Computed values

crystal & symmetry & theory & V/N [Å^3/atom] \\
\hline
TbCuTe2 & P3m1 & r²SCANh & 28.3 \\
LiBa3Zr5Nb3O21 & Cmc21 & r²SCAN & 14.1 \\
Ni1 O1 Zr3 & Cmcm & r²SCAN & 16.0 \\
Ag2 Sc5 Si8 & Imm2 & r²SCAN & 17.4 \\
Co3 Fe5 & Im$\bar{3}$m & r²SCAN & 11.4 \\
SrScO(BO3) & Pnma & r²SCAN & 12.5 \\
Sc1 Ti3 & P6$_{3}$/mmc & r²SCAN & 18.9 \\
Sc3AgO & I4/mcm & r²SCAN & 16.9 \\
Au2 O11 Ta4 & Cc & r²SCAN & 12.3 \\
B1 C1 V2 & Cmcm & r²SCAN & 9.1 \\
Ag1 Sb1 Te1 & Pnma & HSE & 33.6 \\
Ba2 Ir3 O8 & C2/m & r²SCAN & 15.1 \\
Be1 Co1 Hf1 & Pnma & r²SCAN & 13.0 \\
Bi1 Li3 S3 & R$\bar{3}$ & HSE & 20.3 \\
Ag6 In1 Mg3 & P2$_{1}$/m & r²SCAN & 18.1 \\
double perovskite Sr$_{2}$TmRuO$_{6}$ & - & r²SCAN & 13.4 \\